monoclinic Mg3Nb2Se8 (C2/m) by SCAN0 => calculated electronic band gap 2.96 eV